| formula | space group | system | theory | D(E) averaged from about 0.2 eV below to about 0.2 eV above E_F [states/eV per atom] | ⟨v_F⟩ [10⁵ m/s] | energy relative to the unstrained structure [meV per atom] | ⟨σ_∥⟩ (tension positive) [GPa] |
|---|---|---|---|---|---|---|---|
| CuAl₂ | I4/mmm, No. 139 | biaxial ε_∥ = +2.4%, (001) plane | PBEsol | 0.376 | 10.91 | 8.534 | 3.810 |